DFT results

r2SCAN gives TaFeP (Pnma) a calculated band gap including spin-orbit coupling of 0.00 eV. HSE06 predicts that a random solid solution of Cu₂CdSiSe₁.₅S₂.₅ (Pmn2₁) has a calculated band gap including spin-orbit coupling of 2.02 eV and a calculated band gap bowing parameter of 0.07 eV. HSE06 predicts that a random solid solution of Ca₀.₁₀₈Ba₀.₈₉₂O (Fm-3m) has a calculated band gap including spin-orbit coupling of 3.42 eV and a calculated band gap bowing parameter of 1.32 eV. r2SCAN predicts that TaSe₄ (P4/mcc) has a calculated band gap including spin-orbit coupling of 0.00 eV.